MgIn<sub>2</sub>Te<sub>3</sub>I<sub>2</sub> (#156); r2SCAN+rVV10 (remark: or more); largest principal effective mass of holes: 50 m_e
AgCd2InSe4 (Pmn21); r2SCAN+rVV10; largest principal effective mass of holes: 1.56 m_e; splitting between the top two valence bands at the VBM: 0.04 eV; smallest splitting between the lowest and next conduction bands near the conduction band minimum: 1.34 eV; closest approach in energy of the top valence band to the next lower band around the VBM: 0.00 eV; energy of the lowest opposite-spin conduction state above the conduction band minimum: 0.00 eV; magnitude of the exchange splitting of the valence band edge: 0.00 eV
Li<sub>3</sub>AcBi<sub>2</sub> (#164); r2SCAN+rVV10; largest principal effective mass of holes: 0.76 m_e; splitting between the top two valence bands at the VBM: 0.09 eV; smallest splitting between the lowest and next conduction bands near the conduction band minimum: 1.29 eV; closest approach in energy of the top valence band to the next lower band around the VBM: 0.01 eV; mean effective mass m* of the heavier charge carrier: 0.32 m_e; electron–hole directional contrast: 9.0
BiSbOS<sub>2</sub> (#11); r2SCAN+rVV10; largest principal effective mass of holes: 17.64 m_e; splitting between the top two valence bands at the VBM: 0.13 eV; smallest splitting between the lowest and next conduction bands near the conduction band minimum: 0.09 eV; closest approach in energy of the top valence band to the next lower band around the VBM: 0.07 eV; avg. intralayer hole eff. mass: 0.15 m_e
RbCrSnS<sub>4</sub> (#6); r2SCAN+rVV10 (remark: or more); largest principal effective mass of holes: 50 m_e
ScSCl (#59); r2SCAN+rVV10 (remark: or more); largest principal effective mass of holes: 50 m_e
SrGeTeO<sub>6</sub> (#149); DFT-r2SCAN; largest principal effective mass of holes: 9.154 m_e; splitting between the top two valence bands at the VBM: 0.28 eV
Ga<sub>2</sub>GeTe (#115); DFT-r2SCAN; largest principal effective mass of holes: 0.39 m_e; DOS effective mass m<sub>d</sub>* for holes: 0.80 m_e; splitting between the top two valence bands at the VBM: 0.00 eV; closest approach in energy of the top valence band to the next lower band around the VBM: 0.00 eV; mean effective mass m* of the heavier charge carrier: 0.35 m_e
NaNbS<sub>2</sub> (#194); r2SCAN+rVV10; largest principal effective mass of holes: 0.76 m_e; splitting between the top two valence bands at the VBM: 0.92 eV; smallest splitting between the lowest and next conduction bands near the conduction band minimum: 0.58 eV; smallest vertical energy distance from the hole band to the next band near the VB edge: 0.62 eV
CuMg<sub>4</sub>AsS<sub>3</sub> (#156); a calculation of effective masses (r2SCAN on HSE06's structure, without spin-orbit coupling) (remark: or more); largest principal effective mass of holes: 50 m_e
KSnP (#186); r2SCAN+rVV10; largest principal effective mass of holes: 2.54 m_e; splitting between the top two valence bands at the VBM: 0.85 eV; smallest splitting between the lowest and next conduction bands near the conduction band minimum: 0.28 eV; closest approach in energy of the top valence band to the next lower band around the VBM: 0.75 eV; mean effective mass m* of the heavier charge carrier: 0.50 m_e; electron–hole directional contrast: 23.3
LiCrSnSe4 (P2/m); r2SCAN+rVV10; largest principal effective mass of holes: 5.26 m_e; splitting between the top two valence bands at the VBM: 0.07 eV; smallest splitting between the lowest and next conduction bands near the conduction band minimum: 0.97 eV; closest approach in energy of the top valence band to the next lower band around the VBM: 0.00 eV
BaZr<sub>2</sub>SnO<sub>6</sub> (#160); r2SCAN+rVV10; largest principal effective mass of holes: 1.45 m_e; splitting between the top two valence bands at the VBM: 1.10 eV; smallest splitting between the lowest and next conduction bands near the conduction band minimum: 0.00 eV; closest approach in energy of the top valence band to the next lower band around the VBM: 0.99 eV; mean effective mass m* of the heavier charge carrier: 1.26 m_e; mean effective mass ratio max(m<sub>e</sub>*, m<sub>h</sub>*)/min(m<sub>e</sub>*, m<sub>h</sub>*): 1.27
Li<sub>2</sub>TlBO<sub>3</sub> (#59); DFT-r2SCAN; largest principal effective mass of holes: 1.88 m_e; splitting between the top two valence bands at the VBM: 0.00 eV; smallest splitting between the lowest and next conduction bands near the conduction band minimum: 0.00 eV; closest approach in energy of the top valence band to the next lower band around the VBM: 0.00 eV
Mg<sub>2</sub>SnS<sub>4</sub> (#82); DFT-r2SCAN; largest principal effective mass of holes: 4.18 m_e; splitting between the top two valence bands at the VBM: 0.51 eV; minimum direct CB1–CB2 splitting near the CBM: 1.15 eV; closest approach in energy of the top valence band to the next lower band around the VBM: 0.00 eV; energy of the lowest opposite-spin conduction state above the conduction band minimum: 0.00 eV; magnitude of the exchange splitting of the valence band edge: 0.00 eV
InTeBr (#14); r2SCAN+rVV10; largest principal effective mass of holes: 2.10 m_e; splitting between the top two valence bands at the VBM: 0.38 eV; smallest splitting between the lowest and next conduction bands near the conduction band minimum: 0.00 eV; closest approach in energy of the top valence band to the next lower band around the VBM: 0.24 eV